According to r2SCAN, a substitutional platinum dopant in diamond-cubic Ge (Fd-3m) (charge state q = 0) (remark: rough, as its electronic state depends on the k-points) has a Pt off-site displacement Δr of 0.13 angstrom.